DFT results

Sc$_3$Se$_3$S in #214, (310) surface plane / DFT-r2SCAN / surface energy σ: 0.59 J/m^2
Ga$_8$O$_5$(BO$_4$)(BO$_3$)$_3$ in #8, (100) surface plane / DFT-r2SCAN (remark: may be polar) / surface energy σ: 0.92 J/m^2
Y$_4$PtZn in #216, (511) surface plane / DFT-r2SCAN / surface energy σ: 1.18 J/m^2
UCoSn in #189, (21-31) surface plane / DFT-r2SCAN / surface energy σ: 1.24 J/m^2
Er3ScS6 in P21/m, (30-1) surface / r²SCAN+rVV10 / surface energy σ: 0.87 J/m^2
Y3GeTe2 in Immm, (010) surface / r²SCAN+rVV10 / surface energy σ: 0.70 J/m^2
MnAl$_4$ in #87, (121) surface plane / DFT-r2SCAN / surface energy σ: 0.96 J/m^2
wurtzite BP in #186, (11-20) surface plane / r²SCAN+rVV10 / surface energy σ: 1.95 J/m^2